DFT results

## Co2VSe4 in Cm
r2SCAN results
shortest Co–Se bond length: 2.37 Å
shortest V–Se bond length: 2.38 Å

## Ni1 Pd3 Te2 in Ibam, no. 72
r2SCAN results
shortest Ni–Te bond length: 2.62 Å
shortest Ni–Pd bond length: 2.65 Å
shortest Pd–Te bond length: 2.74 Å

## Cu1 Mn1 Rb1 S1 Se2 in P21/m, no. 11
r2SCAN results
shortest Cu–S bond length: 2.31 Å
shortest Mn–S bond length: 2.38 Å
shortest Cu–Se bond length: 2.42 Å
shortest Mn–Se bond length: 2.53 Å
shortest Rb–S bond length: 3.34 Å

## In2 Mg6 Zn1 in P42/mnm, no. 136
r2SCAN results
shortest Mg–Zn bond length: 2.90 Å
shortest Mg–In bond length: 3.04 Å

## HfZrAg6 in Pmm2
r2SCAN results
first-neighbor distance r(Ag–Ag): 2.86 Å
shortest Hf–Ag bond length: 2.88 Å
shortest Zr–Ag bond length: 2.89 Å

## LaGaAl in P-6m2
r2SCAN results
shortest Ga–Al bond length: 2.52 Å
shortest La–Ga bond length: 3.38 Å

## Cr1 Cu2 F9 Tl3 in C2/m, no. 12
r2SCAN+U results
shortest Cr–F bond length: 1.91 Å
shortest Cu–F bond length: 2.00 Å
shortest Tl–F bond length: 2.75 Å

## Hf10NbAlSb4 in I422
r2SCAN results
first-neighbor distance r(Hf–Hf): 2.79 Å
shortest Nb–Al bond length: 2.79 Å
shortest Hf–Nb bond length: 2.86 Å
shortest Hf–Sb bond length: 2.91 Å

## Cs4 S6 Si1 Tc1 in P1, no. 1
r2SCAN+rVV10 results
shortest Si–S bond length: 2.08 Å
shortest Tc–S bond length: 2.18 Å
shortest Cs–S bond length: 3.40 Å

## Al1 Mg1 Pd4 Sc2 in R-3m, no. 166
r2SCAN results
shortest Sc–Pd bond length: 2.70 Å
shortest Pd–Al bond length: 2.71 Å
shortest Mg–Pd bond length: 2.79 Å

## Ca2MnPtO6 in C2/m
r2SCAN+U results
shortest Mn–O bond length: 1.91 Å
shortest Pt–O bond length: 2.01 Å
shortest Ca–O bond length: 2.27 Å

## C1 Eu2 I3 Li1 N2 in Fd-3m, no. 227
r2SCAN results
shortest C–N bond length: 1.23 Å
shortest Eu–N bond length: 2.60 Å
shortest Li–I bond length: 2.92 Å

## Ag2 Mg3 in I4/mmm, no. 139
r2SCAN results
shortest Mg–Ag bond length: 2.83 Å

## C2 Cr1 Fe1 La1 in I-4m2, no. 119
r2SCAN results
shortest Cr–C bond length: 1.99 Å
shortest Fe–C bond length: 1.99 Å
shortest La–C bond length: 2.99 Å

## In3 Pt1 Y8 in P63mc, no. 186
r2SCAN results
shortest Y–Pt bond length: 2.78 Å
shortest Y–In bond length: 3.09 Å

## Cd2 S4 Sn1 in I-4, no. 82
r2SCAN+rVV10 results
shortest Sn–S bond length: 2.41 Å
shortest Cd–S bond length: 2.54 Å

## La2In2Ga in C2/m
r2SCAN results
shortest In–Ga bond length: 2.74 Å
shortest La–Ga bond length: 3.18 Å

## Cr1 Ge6 V2 in C222, no. 21
r2SCAN results
shortest V–Ge bond length: 2.58 Å
first-neighbor distance r(Ge–Ge): 2.60 Å
shortest Cr–Ge bond length: 2.62 Å

## Cr1 Se3 V1 in P21/m, no. 11
r2SCAN results
shortest V–Se bond length: 2.40 Å
shortest Cr–Se bond length: 2.50 Å

## Os3 Ru3 W2 in Pm, no. 6
r2SCAN results
first-neighbor distance r(Os–Os): 2.68 Å
shortest Ru–Os bond length: 2.68 Å
shortest W–Ru bond length: 2.69 Å

## KTl2UCl8 in P2/m
r2SCAN+rVV10 results
shortest U–Cl bond length: 2.50 Å
shortest Tl–Cl bond length: 2.88 Å
shortest K–Cl bond length: 3.10 Å

## Si1 Ti5 in R32, no. 155
r2SCAN results
first-neighbor distance r(Ti–Ti): 2.67 Å
shortest Ti–Si bond length: 2.70 Å

## ordered CaAs0.5P0.5 in P3m1, no. 156
r2SCAN+rVV10 results
shortest As–P bond length: 2.50 Å
shortest Ca–P bond length: 2.87 Å

## Bi3 In4 Sn4 in P-1, no. 2
r2SCAN+rVV10 results
first-neighbor distance r(In–In): 2.98 Å
shortest In–Sn bond length: 2.99 Å
shortest In–Bi bond length: 3.12 Å
shortest Sn–Bi bond length: 3.12 Å